## hexagonal Te$_{2}$Se [#186], freestanding sheet, 4-layer slab
rVV10 results
remark: doubtful
work function Φ: 5.87 eV